Computed values

r2SCAN meta-GGA predicts that Pt diffusion along the coincidence interface of Cu(111) with β-Si3N4(0001) (matched at 9:1 surface cells, rotated by 0°, Si3N4 strained by -0.3% and -0.3%) (remark: this method missed its lab check; an idealized interface) has an energy of Pt in the substitutional position above its ground-state configuration there of 0.00 eV, an energy difference between the substitutional Pt–vacancy pair on Cu sites and the most stable state of Pt there of 0.70 eV and an energy penalty for Pt as an interstitial or interstitialcy relative to its most stable state there of 0.50 eV.